{"compound": "intermetallic Pd7Au3", "space_group": "C2/m", "method": "r2SCAN", "remark": "the magnetic order is undecided", "largest atomic moment [μB]": 0.19, "magnetisation [T]": 0.09, "size of the spin polarisation at Fermi level [%]": 26, "lead of parallel spins over the best other order [meV per magnetic atom]": 1}
{"compound": "barium strontium oxide (BaSrO2)", "space_group": "R-3m", "system": "(10-14)-oriented surface", "method": "r2SCAN", "ionization potential [eV]": 3.50}
{"compound": "gold indium iodide (AuInI4)", "space_group": "P2_1/m", "system": "(12-1)-oriented surface", "method": "r²SCAN+rVV10", "remark": "perhaps lowered by a distortion", "surface energy [J/m²]": 0.17}
{"compound": "Cs2KSbF6", "space_group": "Fm-3m", "method": "AFQMC on cohesion (against r²SCAN)", "correction by AFQMC to the cohesive energy [eV per atom]": 0.02}
{"compound": "iron bismuth oxide (Fe2BiO)", "space_group": "I4_1/amd", "method": "r2SCAN", "volume [Å³ per atom]": 17.7}
{"compound": "PtIn", "space_group": "C2/m", "system": "(110) surface", "method": "r2SCAN", "work function [eV]": 4.34}
{"compound": "CoSb2O3Br2", "space_group": "P-1", "method": "r²SCAN+U+rVV10", "shear modulus [GPa]": 11, "Young's modulus [GPa]": 28}
{"compound": "hafnium zirconium oxide (HfZrO4)", "space_group": "P-1", "system": "(11-1)-oriented surface", "method": "r²SCAN+rVV10", "surface energy [J/m²]": 1.64}